formula, system, method, mean bond distance of the stretching bonds [Å]
α-cristobalite SiO₂(101) surface with 4.9 single silanol groups per nm², "band of the Si-O stretch of OH bonded to Si and Ta (mixed with the Si-O stretch of OH bonded to Si; one mode per cell) at the reacting site before the step Ta-O-H* + HfCl4 → Ta-O-HfCl3* + HCl (earlier: TaCl5 binds at O-H and loses Cl as HCl, then H2O replaces the grafted group's Cl with OH, releasing HCl (four times)), cell covering 1.6 square nanometres", rev-vdW-DF2, 1.656